Computed values

the Σ17 (223)[1-10] symmetric tilt grain boundary in fcc Al by RPBE (remark: the same calculation in r2SCAN missed its lab check) → grain boundary energy 0.391 J/m²